| Formula | Symmetry | System | Functional | Remark | Result |
|---|---|---|---|---|---|
| interstitial fluorine just below the silicon-terminated (011) surface of PtSi | - | axes b < a < c, weakest-bound atom of a 5.1 F atoms/nm² adlayer (4 per cell), rest left on the surface, most stable site within 2.37 Å below the surface | rev-vdW-DF2 | - | vertical position of F above the clean surface's outermost atoms -2.54 angstrom; minimum F–Si interatomic distance 1.69 angstrom; distance between F and its nearest F neighbour in the adsorbed layer 4.75 angstrom; partial charge on F from Bader analysis -0.88 e |
| clean InP(111)A-2×2 | - | reaction PH2C(CH3)3(g) → PHC(CH3)3* + H* (dissociative adsorption; PHC(CH3)3 goes to the In atom and H to the P atom) at two bonded surface atoms (bare In and bare P), 1.80 nm² cell | rev-vdW-DF2//r2SCAN+rVV10 | r2SCAN+rVV10 missed its lab check on barriers | E_a from the adsorbed state 1.09 eV; E_TS relative to separated reactants 0.38 eV; reverse barrier height E_b,rev 0.93 eV |
| quartz-type germanium oxide | - | diffusion of interstitial Co, path: the lowest for long-range travel along one line, charge +2 | DFT (PBEsol) | not checked against measurements | E_m 0.27 eV |
| platinum | Fm-3m | Fe impurity on the (111) surface, unreconstructed stepped (332) slab, type-B close-packed step edge with a triangular microfacet, terraces 12.8 Å across, terrace-adsorbed Fe in the fcc hollow position, 8.3 Å of step per adatom | DFT (PBEsol) | not checked against measurements; on a coarse k-mesh | energy relative to the most stable adatom site on the terrace 0.01 eV |
| a-In–Ga–Zn–O with cation ratio In:Ga:Zn = 5:1:3 | - | In atom (bonded to 5 O; to 6 O without the defect; 2.66 Å from the defect) at interstitial H (charge -1; as a hydroxyl; nearest metals In at 2.5 Å, In at 2.5 Å, Zn at 2.5 Å, In at 2.6 Å and In at 2.7 Å) | LAK on r2SCAN geometries | such values missed their lab check, which had only other elements; a learned potential made the glass; it may ionize in a larger cell; metals trap two of the electrons, and in HSE06 such forms are almost never as stable as charge +1; includes a lasting rearrangement of the glass | ¹¹⁵In C_Q -157 MHz |
| (010) facet of YF3 | - | reaction YBr2* + F* + SiBr4(g) → YBr3* + SiFBr3(g) at a top Y atom (originally bonded to 8 F), 1.66 nm² surface cell | r2SCAN+rVV10 | not checked against measurements | ΔE of ligand uptake -0.43 eV |
| copper | Fm-3m | W randomly substituted for Cu, c = 12.0/100 per lattice site | DFT (PBEsol) | - | typical d_NN(W–W) 2.51 angstrom; typical nearest-neighbor distance from W to Cu 2.56 angstrom; typical d_NN(Cu–Cu) 2.50 angstrom |
| W(CH3)6(ads) → W(CH2)(CH3)5(ads) + H(ads) on Si-terminated tetragonal WSi2(112), N(CH3)2-precovered at 3.2 nm⁻² | - | surface cell area 1.24 nm² | rev-vdW-DF2 | - | C–H distance in the transition state, breaking bond 2.02 angstrom; transition-state imaginary-mode wavenumber with immobile slab atoms, sign dropped 48 cm^-1; Q_ads^TS (Bader, net) -0.81 e; E_ZPE(TS) − E_ZPE(IS) -0.20 eV |
| regular Si atom (as a self-trapping site) near the interface of SiO2 on the polar faces of 4H-SiC | - | 1.4 Å into amorphous SiO2 from interface 1 (Si face, (0001), of 4H-SiC), site bonded to 4 O | HSE06 hybrid DFT | one site in one model; shallow levels aren't counted | charge state stable throughout the bandgap of 4H-SiC 0.00 e |
| interstitial O in amorphous In-Ga oxide (In:Ga = 1:5) | - | charge -1, with O bonded to Ga at 1.89 Å, Ga at 1.96 Å, In at 2.23 Å | r2SCAN meta-GGA | a learned potential made the glass | net atomic charge of that O from Bader analysis -1.05 e |
| H-terminated diamond(111) with one H per top C atom | - | etch step (*C)3CH + F(g) → (*C)3C• + HF(g) (F• taking H), 0.88 nm² surface cell | RPBE//r2SCAN+rVV10 | not checked against measurements | ΔE (separated reactants → separated products) -1.75 eV; reaction energy to the adsorbed products, referenced to the separated reactants, excluding desorption -1.99 eV; energy to desorb the gaseous product 0.24 eV |
| gas-phase protolysis Cu(hfac)(vtms) + CH3OH → Cu(CH3O)(vtms) + Hhfac | - | Hhfac: hexafluoroacetylacetone (enol), hfac: hexafluoroacetylacetonate, vtms: vinyltrimethylsilane, SiC5H12 | ωB97X-D3(BJ) | - | length of the newly formed Cu–O bond in the first product 1.79 angstrom; Mayer bond order of the new Cu-O bond in the first product 0.87; Hirshfeld atomic charge of copper in product 1 0.42 e; H–O internuclear separation for the new bond in the second-listed product 0.99 angstrom; Mayer bond order between the newly bonded H and O atoms in the second product 0.88 |
| ZrC | Fm-3m | dissolved Ir, rich limits set by the pure elements or spontaneous vacancies, ignoring other compounds | optB86b-vdW on r2SCAN geometries | the same calculation in r2SCAN missed its lab check | Zr-rich equilibrium activation enthalpy of diffusion via V_C, with its most stable site as the zero of energy 2.43 eV; equilibrium activation energy for diffusion by the C vacancy mechanism, relative to its most stable site (C-rich limit) 5.99 eV |
| CH3CHCHC(CH3)O* → CH3CCHC(CH3)O* + H* step on the (101) face of Al/Cu-terminated θ-CuAl2 | - | - | harmonic transition-state theory on rev-vdW-DF2 | this method missed its lab check on barriers; the surface itself rearranges | log10 of the reverse reaction rate per site in s⁻¹ at unit coverages and 300 °C 8.2 |
| clean TiN(100) surface | - | C atom (bonded to 3 F and C; one of 2 alike) of intact adsorbed hexafluoroacetylacetone (enol), adsorption density 0.86 nm⁻² | RPBE ΔSCF on r2SCAN+rVV10 geometries | not checked against measurements; at best metastable, as a reacted form is lower | core-level C 1s binding-energy shift (relative to C bonded to 3 F and C in gaseous Hhfac, a mean over 2 such atoms, after adding the adsorbate-free surface's work function) -4.04 eV |
| amorphous In-Ga-Zn oxide (In:Ga:Zn = 1:4:1) | - | O atom (bonded to 1 In, 1 Ga and 1 Zn; to 1 In, 1 Ga and 2 Zn without the defect; 3.99 Å from the defect) at an O vacancy (charge +2; the missing O was bonded to 2 Ga and 1 Zn; nearest metals Zn at 2.0 Å, Ga at 2.3 Å, Ga at 2.6 Å, In at 3.0 Å and Ga at 3.7 Å) | LAK on r2SCAN geometries | such values missed their lab check; a learned potential made the glass; includes a lasting rearrangement of the glass | ¹⁷O quadrupolar coupling constant C_Q 4.75 MHz |
| bare Ru(0001) | - | Cl atom (bonded to 3 Ru of the surface) of the adsorbed product of the step SiCl4 → SiCl3* + Cl*, coverage 0.99 per nm² | RPBE ΔSCF on r2SCAN+rVV10 geometries | its lab check passed, but had no case like this; the product may have lower forms | Cl 2p3/2 core-level binding energy relative to E_F (calibrated against one experimental peak) 198.92 eV |
| (01-12) facet of InF3 | - | ligand transfer F* + Si(CH3)3(NMe2) → NMe2* + SiF(CH3)3, which hands NMe2 to a top In atom (originally bonded to 6 F), 1.17 nm² surface cell | RPBE//r2SCAN+rVV10 | r2SCAN+rVV10 missed its lab check on barriers; a lower path may exist | E_a from the adsorbed state 0.87 eV; transition state energy with respect to the separated reactants 1.35 eV; reverse activation energy from the adsorbed products 1.06 eV |
| GeAsSe | Pnna | B on Se's site, with the pure elements as reservoirs | HSE06 hybrid DFT | not checked against measurements | most stable charge state with the Fermi level at midgap 1 e; formation energy at the VBM for charge state +1 1.91 eV |
| aqueous peracetic acid–HF oxidation of the Si–Si bond of Si(SiH3)2F–SiH3 as a molecular model of silicon | - | stepwise oxidation by 1 molar preassociated etchant with 3 added explicit waters | r2SCAN-D4/SMD//B3LYP-D4 | this method missed its lab check | Gibbs free energy barrier at 25 °C (largest rise from the reactants or any preceding minimum) 39.0 kJ mol⁻¹; base-10 logarithm of the per-bond Eyring rate in s⁻¹ at 25 °C and a pre-associated etchant concentration of 1 mol L⁻¹ 6.0 |
| a shorted capacitor of polar (Pca21) ZrO2 (001) between Zr(0001) electrodes | - | 8 cation planes thick, hcp Zr strained to fit the film, abrupt single-domain model, polarization counted from cubic fluorite | HSE06 band edges on the r2SCAN+rVV10 line-up | this method missed its lab check; the electrode is strained by up to 6.2%; an electrode reconstructed | electron barrier height for polarization directed away from the interface 1.12 eV; electron barrier height for polarization directed toward the interface 0.96 eV |
| single-layer MoS2 nanosheet | - | one impact of a neutral 25 eV Cl atom, normal impact, aim point at in-plane distances of 1.44 and 1.89 Å from two outermost-layer S atoms, sample at 0 K, depths referenced to the topmost host atom, negative outward | r2SCAN molecular dynamics | one trajectory, not a mean | nearest-neighbor distance of the projectile at t = 29.9 fs 1.69 angstrom; nearest-neighbor distance of the projectile at t = 39.3 fs 2.05 angstrom; nearest-neighbor distance of the projectile at t = 182.4 fs 2.35 angstrom; nearest-neighbor distance of the projectile at t = 322 fs 2.38 angstrom; nearest-neighbor distance of the projectile at t = 489.9 fs 3.20 angstrom; nearest-neighbor distance of the projectile at t = 700.2 fs 1.96 angstrom |
| SiC | F-43m | in compression along [110], other stresses relaxed | r2SCAN meta-GGA | - | lateral strain ε_lat normal to the plane containing the load axis and [001] at 0.8% longitudinal compressive strain -0.1 %; lateral strain ε_lat normal to the plane containing the load axis and [001] at 2% longitudinal compressive strain -0.1 %; lateral strain ε_lat normal to the plane containing the load axis and [001] at 4% longitudinal compressive strain -0.3 %; lateral strain ε_lat normal to the plane containing the load axis and [001] at 6% longitudinal compressive strain -0.4 %; lateral strain ε_lat normal to the plane containing the load axis and [001] at 8% longitudinal compressive strain -0.5 %; lateral strain ε_lat normal to the plane containing the load axis and [001] at 10% longitudinal compressive strain -0.7 % |
| aqueous acid attack by H3O⁺ on cluster-modeled AlN (Al(NH2)2(NH3)-NHAl(NH2)2(NH3)) with hydrolytic Al-N bond rupture | - | 3 additional explicit water molecules, 1 M etchant, hydrolysis | ωB97M-V/C-PCM//B3LYP-D4 | this method missed its lab check; the metal has fewer neighbors than in many solids, so may react far more easily than its film; the metal may hold too few waters; ωB97M-V's barriers on metals are below measured ones; forms with a further bridge, which can be much lower, were left out | Gibbs free energy barrier at 25 °C (largest rise from the reactants or any preceding minimum) 50.3 kJ mol⁻¹; common logarithm of the transition-state theory (TST) rate per bond per second in 1 molar etchant at 25 °C 4.0 |
| rhodium monosilicide | Pnma | substitutional Zn impurity at the Si site (ZnSi), chemical potentials bounded by the elemental phases or spontaneous vacancy formation, competing compounds not considered | RPBE on r2SCAN geometries | not checked against measurements | dissolution energy of Zn from bulk Zn (Rh-rich) -0.19 eV; dissolution energy of Zn from bulk Zn (Si-rich) 1.39 eV |
| surface of amorphous Al2O3, initially clean, on which O atoms at an areal density of 5.4 nm⁻² have each been replaced with 2 F | - | 1.11 nm² surface cell | r2SCAN+rVV10 | a rebuilt layer, which a real surface needn't reach; one patch of a glass that a learned potential made; the slab may be too thin | mean Bader charge of added F bonded to 2 Al -0.91 e; mean F-Al bond distance for added F coordinated to 2 Al 1.814 angstrom |
| bare Si(111), with adatoms and rest atoms (2×2) | - | N atom (bonded to 2 C, and to Si of the surface) of intact adsorbed pyridine, coverage 0.65 per nm² | r2SCAN ΔSCF on r2SCAN+rVV10 geometries | the real surface's full reconstruction is left out | N 1s binding energy (referenced to the vacuum level of the adsorbate-free surface, calibrated to one measured line) 403.51 eV |
| wurtzite AlN | P63mc | Ti on Al's site next to interstitial H, charge -1, Cs symmetry, local vibrational mode: the highest of 3, mainly a stretch of Ti-H | PBEsol at r2SCAN's lattice | - | ω_harm 1803 cm^-1 |
| the reaction CH3CH(CH3)OH* → CH3C(CH3)OH* + H* on Mo(110) precovered with 1.8 CH2CHCHCH2 per nm² | - | 1.12 nm² cell | rev-vdW-DF2 | this method missed its lab check on clean surfaces' barriers; the layer has a lower arrangement that the search missed | forward barrier E_a,fwd, referenced to the adsorbed reactant 0.94 eV; change in apparent activation energy relative to the clean surface, both measured from the gas phase 0.28 eV |
| ordered In0.5Al0.5P | P-4m2 | substitutional C impurity at the Al site (CAl) | r2SCAN meta-GGA | - | no. of unpaired e⁻ (charge +1) 0.0; no. of unpaired e⁻ (charge 0) 1; no. of unpaired e⁻ (charge -1) 0.0; local magnetic moment on the C atom in charge state 0, within its PAW sphere 0.34 μ_B |
| amorphous In-Ga-Zn oxide (In:Ga:Zn = 2:3:1) | - | In atom (neighbours O at 2.11, 2.16, 2.17, 2.17, 2.27 and 2.36 Å; nearest metal In at 3.02 Å; 4.2 Å from the defect) at an O vacancy holding one H (charge 0; as H on metal; the missing O was bonded to 1 In and 2 Ga; nearest metals Ga at 1.7 Å, In at 2.2 Å, Ga at 2.4 Å, Ga at 3.4 Å and Ga at 3.8 Å) | LAK on r2SCAN geometries | a learned potential made the glass; this form is never the stable one in HSE06 | spin-up minus spin-down s-electron count in the atomic PAW sphere 0.003 electrons; p-orbital spin population in the atom's PAW sphere 0.002 electrons; n_d↑ − n_d↓ in the atom's PAW sphere 0.001 electrons |
| gaseous Ge(OH)(OtBu) | - | name: (tert-butoxo)(hydroxo)germanium | G0W0@ωB97X-D3(BJ)//ωB97X-D3(BJ) | - | electron binding energy of occupied level 1, numbered downward from the highest with degenerate levels taken together 9.6 eV; electron binding energy of occupied level 2, numbered downward from the highest with degenerate levels taken together 10.4 eV; electron binding energy of occupied level 3, numbered downward from the highest with degenerate levels taken together 11.8 eV; electron binding energy of occupied level 4, numbered downward from the highest with degenerate levels taken together 11.9 eV; electron binding energy of occupied level 5, numbered downward from the highest with degenerate levels taken together 12.3 eV; electron binding energy of occupied level 6, numbered downward from the highest with degenerate levels taken together 12.8 eV |